Computed values

surface decomposition of MoCl5* to MoCl4* + Cl* on the Si termination of tetragonal-phase MoSi2(112) | r2SCAN+rVV10//rev-vdW-DF2 (remark: this method puts whole depositions too far uphill) | reaction energy with each species adsorbed separately -0.63 eV
reaction MoCl6(g) + e⁻ → MoCl5⁻(g) + Cl(g) | B2GP-PLYP-D3(BJ)//ωB97X-D3(BJ) (remark: not checked against measurements) | 0 K thermochemical limit for the reaction -2.38 eV
surface reaction CH3CH2CH2_ads → CH3CH2CH_ads + H_ads on single-crystal Ru(10-15) | harmonic transition-state theory on RPBE//rev-vdW-DF2 | log10 of the rate constant of the forward reaction in s⁻¹ at 200 °C 8.7 | log10 of the rate constant of the forward reaction in s⁻¹ at 300 °C 9.5 | log10 of the rate constant of the forward reaction in s⁻¹ at 400 °C 10.1 | base-10 logarithm of the per-site reverse rate constant in s⁻¹ at 300 °C and unit coverages 6.8
the reactant complex of the gas-phase protolysis Ru(EtCp)(dmpd) + HCOOH → Ru(EtCp)(HCOO) + Hdmpd, singlet; Hdmpd: 2,4-dimethyl-1,3-pentadiene, dmpd: 2,4-dimethylpentadienyl | ωB97M-V//ωB97X-D3(BJ) (remark: not checked against measurements) | 298 K enthalpy referenced to the isolated reactants -39.8 kJ mol⁻¹
monoclinic Hf0.5Zr0.5O2 (P21/c), on a (001) polar-phase template at +2% epitaxial strain, in its own energetically favored orientation, one Hf16Zr16O64 quasirandom configuration | r²SCAN (remark: not checked against measurements) | smallest of the three pseudocubic lattice parameters 5.147 Å | b_pc (a_pc ≤ b_pc ≤ c_pc) 5.152 Å | longest pseudocubic lattice parameter 5.372 Å
gas-phase reaction MoOCl4 + SiH3OH → Mo(OSiH3)(OH)Cl4, second reactant: a molecular model of a lone silanol, in its smallest model; surface modeled: silica | transition-state theory with Eckart tunneling on PW6B95-D3(BJ)//ωB97X-D3(BJ) (ωB97X-V for some structures) (remark: not checked against measurements) | log10 k at 100 °C (high-pressure limit, k in cm³ molecule⁻¹ s⁻¹) -27.4 | log10 k at 200 °C (high-pressure limit, k in cm³ molecule⁻¹ s⁻¹) -24.8 | log10 k at 300 °C (high-pressure limit, k in cm³ molecule⁻¹ s⁻¹) -23.0 | log10 k at 400 °C (high-pressure limit, k in cm³ molecule⁻¹ s⁻¹) -21.7
InGaZnO4 (R3m) with Ge on 25% of the Zn sites (3.1×10²¹ cm⁻³), crystal with Ga and Zn in separate layers, periodic array of neutral dopants, at the undoped r2SCAN lattice, no spin-orbit coupling | LAK on r2SCAN geometries (remark: not checked against measurements) | root-mean-square matrix element for electron scattering by dopants, multiplied by the cell volume, at wavevector transfer 1.12 Å⁻¹ and 2.69 eV from the band edge 58 eV Å³
gas-phase reaction Pt(CO)3(py) → Pt(CO)2(py) + CO, py: pyridine | a collision-limit estimate on ωB97M(2)//PBE0-D3(BJ) (remark: not checked against measurements) | log10 of the upper-bound first-order rate constant (s⁻¹) in the high-pressure limit at 200 °C 10.7 | log10 of the upper-bound first-order rate constant (s⁻¹) in the high-pressure limit at 300 °C 11.9 | log10 of the upper-bound first-order rate constant (s⁻¹) in the high-pressure limit at 400 °C 12.8
alpha-quartz SiO2 [P3221], Al on Si's site next to N on O's site, charge 0, spin 1, about C1 symmetry, nucleus: N with 1 Si at 1.77 Å and 1 Al at 1.93 Å, part of the defect and with the most spin | HSE | ¹⁴N Fermi contact hyperfine constant 22.2 MHz | axial part b of the ¹⁴N hyperfine interaction (A∥ = a_iso + 2b) -22.0 MHz | quadrupolar coupling constant C_Q for nitrogen-14 -5.31 MHz | asymmetry parameter η 0.01 | Voronoi spin population of the atom 1.801 electrons | N_s↑ − N_s↓ in the atom's PAW sphere 0.039 electrons
formation of Rh(CO)3* and CO* from Rh(CO)4* on the (111) facet of Rh already carrying 4.0 CO* per nm², cell cross-section 1.01 nm^2 | rev-vdW-DF2 (remark: this method missed its lab check on clean surfaces' barriers) | activation barrier for the back reaction starting from separately adsorbed products 0.67 eV
a-InGaZnO4 (cooling rate 270 K/ps), O atom (bonded to 3 In and 1 Ga at 1.89 to 2.32 Å), undefected host, quenched structure no. 6 | HSE06 on r2SCAN geometries (remark: such values missed their lab check; a learned potential made the glass) | ¹⁷O quadrupole coupling constant (C_Q) -4.28 MHz
the reaction Ir(acac)(CO)2* → Ir(CH3C(O)CC(CH3)O)(CO)2* + H* on Ir(111) precovered with 2.5 acac per nm², 1.61 nm² cell, acac: acetylacetonate | harmonic transition-state theory on rev-vdW-DF2 (remark: this method missed its lab check on clean surfaces' barriers; may be too fast, as any rise to the separated fragments isn't counted) | log10 of the rate constant of the forward reaction in s⁻¹ at 200 °C 4.6 | log10 of the rate constant of the forward reaction in s⁻¹ at 300 °C 5.9 | log10 of the rate constant of the forward reaction in s⁻¹ at 400 °C 6.8 | log10 of the reactive sticking probability at 300 °C, assuming no blocking by the layer -1.5
amorphous indium-silicon oxide with a cation ratio of In:Si = 14:1 | r²SCAN (remark: a learned potential made the glass; not checked against measurements) | In–O bond length (mean) 2.189 Å | Si–O bond length (mean) 1.643 Å | mean In coordination number 5.62 | mean Si coordination number 4.08 | mean O coordination number 3.60
amorphous phase of In-Ga-Zn-O with 3:2:1 cation stoichiometry, O atom (bonded to 2 In and 2 Ga at 1.83 to 2.57 Å), undefected host, quenched structure no. 2 | HSE06 on r2SCAN geometries (remark: such values missed their lab check; a learned potential made the glass; the sign means little, as η is near 1) | ¹⁷O quadrupole coupling constant (C_Q) -3.00 MHz
amorphous In2O3, O atom (bonded to 4 In; 2.83 Å from the defect) at interstitial H (charge +1; as a hydroxyl; nearest metals In at 2.6 Å, In at 2.6 Å, In at 2.7 Å, In at 3.1 Å and In at 3.3 Å) | LAK on r2SCAN geometries (remark: such values missed their lab check; a learned potential made the glass) | ¹⁷O quadrupole coupling constant (C_Q) -2.75 MHz
MoO2Cl2 adsorbed on Ge(100)-(2×1), with one Cl on each dimer atom, coverage 0.78 per nm², intact | r2SCAN+rVV10 (remark: not checked against measurements) | adsorption energy, negative when adsorption is favourable -0.42 eV
amorphous phase of In-Ga-Zn-O with 1:1:2 cation stoichiometry, In atom (neighbours O at 2.14, 2.14, 2.14, 2.16, 2.21 and 2.28 Å; nearest metal Zn at 3.03 Å; 5.08 Å from the defect) at an O vacancy (charge +1; the missing O was bonded to 1 In and 2 Ga; nearest metals Ga at 1.8 Å, In at 2.3 Å, Ga at 3.0 Å, Zn at 3.1 Å and Ga at 3.4 Å) | LAK on r2SCAN geometries (remark: not checked against measurements; a learned potential made the glass; it may ionize in a larger cell; the isotropic part lacks core polarization; this form is never the stable one in HSE06) | a_iso(¹¹⁵In) 98.0 MHz | principal hyperfine parameter A_ii of ¹¹⁵In (smallest in magnitude) 97.0 MHz | ¹¹⁵In A-tensor principal value (middle by absolute value) 97.0 MHz | ¹¹⁵In hyperfine coupling tensor principal component (largest in magnitude) 102 MHz
[SnF2(H2O)] in aqueous solution, trigonal pyramid, spin singlet | B3LYP-D4/C-PCM with 12 explicit outer waters | average Sn–F bond length 2.093 Å | mean tin–oxygen distance for inner-sphere water ligands 2.211 Å | H-bond count with outer waters (solute as donor) 2 | number of H-bonds accepted from outer-shell waters 3
HfCl4/hexagonal La2O3(0001) (clean), molecular adsorption, coverage 0.83 nm⁻² | RPA@PBEsol//r2SCAN+rVV10 (remark: not checked against measurements) | adsorption energy, negative when adsorption is favourable -2.70 eV
polar orthorhombic (Pca21) ZrO2 with Ca on 3.12% of the cation sites and compensating vacancies on 1.56% of the O sites, clamped to the polar phase's (001) plane at -3% biaxial strain, in its own lowest orientation, one quasi-random Zr31CaO63 cell | r2SCAN+rVV10 (remark: not checked against measurements) | energy difference from the polar Pca2_1 film, E − E_film(Pca2_1) -61.4 meV per formula unit
monoclinic HfO2 [P2_1/c], tin replacing hafnium, charge -1, spin 1/2, about C1 symmetry, nucleus: Sn with 6 O at 2.06 to 2.37 Å, part of the defect and with the most spin | DD-PBE0 on HSE06 geometries (remark: this charge is never the stable one) | Voronoi spin population of the atom 0.407 electrons
InGaZnO4:W (R3m, 25% substitution on the Ga site, [W] = 3.1×10²¹ cm⁻³), Ga and Zn on separate crystal planes, periodically arranged neutral dopants, cell fixed to the undoped r2SCAN one, site point group m, spin-orbit interaction omitted | TASK on r2SCAN geometries (remark: not checked against measurements; another form is close in energy, and other methods may prefer it; dopant states pin the Fermi level, so the carrier count is an estimate) | mean energy of the lowest majority-spin W d level in the conduction band (above the valence band edge) 2.59 eV | bottom of the lowest majority-spin W d level in the conduction band (above the valence band edge) 2.14 eV | top of the lowest majority-spin W d level in the conduction band (above the valence band edge) 2.71 eV | filling fraction of the lowest majority-spin W d level resonant with the conduction band 100 % | share on W of the lowest majority-spin W d level in the conduction band 69 %
pristine W(110) after an uptake of 4.7 F atoms nm⁻², recoil ejection of F from the surface, outermost F atom with 2 F-W bonds to the surface, 5.708 eV recoil along the outward surface normal, 0.85 nm² cell, 0 K, single trajectory | r2SCAN molecular dynamics (remark: may be off, as the trajectory didn't conserve energy well) | local moment μ_F (within atomic spheres, t = 7.31 fs) 0.00 Bohr magnetons | local moment μ_F (within atomic spheres, t = 15.82 fs) 0.00 Bohr magnetons | local moment μ_F (within atomic spheres, t = 24.42 fs) 0.00 Bohr magnetons | local moment μ_F (within atomic spheres, t = 37.1 fs) 0.00 Bohr magnetons | local moment μ_F (within atomic spheres, t = 52.54 fs) 0.45 Bohr magnetons | local moment μ_F (within atomic spheres, t = 67.38 fs) 0.49 Bohr magnetons
gaseous OsF3, name: osmium trifluoride | B2GP-PLYP-D3(BJ)//ωB97X-D3(BJ) (remark: the doublet is spin-contaminated, so the true gap may differ much) | electronic energy of the doublet relative to the quartet 0.41 eV
reaction Mo(PhEt)* + O* → Mo* + cyclo[C(CH2CH3)(O)CHCHCHCHCH]* on Mo(110), PhEt: ethylbenzene | RPBE//rev-vdW-DF2 (remark: the saddle is only one stage's, and another may be higher; the barrier may be far too high, as the path may not begin at the reactant's lowest pose; DFT didn't follow the whole path) | E_act vs. separately adsorbed reactants 2.90 eV
SiC [P6_3mc], Se substituting for Si at the (0001) single Shockley-type stacking fault, (3,1) in Zhdanov notation,, 4H, Zhdanov sequence towards the Si face, q = 0 | r2SCAN (VASP) | Bader charge of Se at the site nearest the fault plane 0.4 e | minimum Se–C separation for the site nearest the fault plane 1.943 Å | Se off-site displacement (site nearest the fault plane) 0.53 Å | net atomic charge of Se from Bader analysis, far from the fault 0.7 e | smallest selenium–carbon separation well away from the fault 1.988 Å | off-center displacement of Se far from the fault 0.06 Å
an intermediate of the gas-phase ligand exchange Nb((CH3)3CN)(N(CH3)2)3 + AlH3 → NbH((CH3)3CN)(N(CH3)2)2 + AlH2(N(CH3)2), singlet, with both the old and the new bonds | PBE0-D3(BJ)//ωB97X-D3(BJ) (remark: not checked against measurements) | 298 K enthalpy referenced to the isolated reactants -166.6 kJ mol⁻¹
carbon-doped germanium (Fd-3m) with a substitutional dopant concentration of 2.0×10²⁰ cm⁻³ (0.463 at.%), periodically doped with neutral impurities, r2SCAN cell parameters from before doping, excluding SOC, CB edge read at the L point | r²SCAN (remark: not checked against measurements) | energy of the Γ valley above the CBM (undoped) -0.061 eV | change from undoped to doped in the band-edge-referenced energy of the conduction valley at k = 0 -0.123 eV | energy separation of the Δ valley at 0.81 ΓX from the conduction band edge in the undoped material 0.346 eV | change from undoped to doped in the band-edge-referenced energy of the conduction valley 0.81 of the way from the zone centre to X 0.022 eV
CoAl [Pm-3m], unsupported 0.2-nm-thick nanosheet with (110) faces, made, 1 monolayer, 300 K, transport along [001] | RPBE on rescaled PBEsol geometries (remark: not checked against measurements) | ballistic conductance per unit width 2.40 G₀/nm | area-specific ballistic conductance G_bal/A 0.914 ×10¹⁵ S/m² | (G_bal/A)/(G_bal/A)_bulk 1.96 | relative conductivity σ/σ_bulk (constant-τ approximation, same τ for both) 1.75 | G↑/(G↑ + G↓) in the ballistic limit (↑ = majority spin) 56 %
CoSi [P213], Mg on Co's site | r²SCAN (remark: not checked against measurements; may not be converged with the cell's size) | formation energy relative to the most stable Mg site in the extreme Co-rich limit, where a native defect has zero formation energy 2.85 eV | formation energy relative to the most stable Mg site in the extreme Si-rich limit, where a native defect has zero formation energy 0.00 eV | formation energy above that of the most favorable Mg site, for chemical potentials at the middle of their allowed range 1.18 eV
amorphous HfOF2, reaction Hf(CH3)3* + F* → Hf vacancy + HfF(CH3)3(g) at a top Hf atom (originally bonded to 6 F), 1.39 nm² cell | ωB97M-V//r2SCAN+rVV10 (remark: not checked against measurements; one site of one small amorphous model) | energy change on desorption of the etch product 2.63 eV
the gas-phase dissociation SnH3(SiMe3)⁺ → SnH3 + SiMe3⁺ | ωB97M-V//ωB97X-D3(BJ) (remark: not checked against measurements) | dissociation energy at 0 K 0.83 eV